r2SCAN+rVV10 predicts that a full inhibitor layer of butanethiol (bound by BuSH + OH* → C4H9S* + H2O) on hydroxylated rutile SnO2(110), with 4.7 terminal OH and 4.7 bridging OH per nm² (1.29 nm² periodic slab, molecular surface concentration 3.1 nm⁻²) (remark: this layer may not form) has a maximum pinhole diameter after loss of the most weakly bound molecule of 4.3 Å, a van der Waals surface coverage of 0.90, a diameter of the largest pinhole in the layer of 1.3 Å and a mean molecular height above the surface, measured to the topmost atom of 4.2 Å.